Within LDA, LiScAuIn in F-43m is found to have an average volume per atom of 17.0 Å^3/atom.
Within HSE06, ZnMg3Te4 in P-43m is found to have a calculated minimum vertical band gap of 2.754 eV.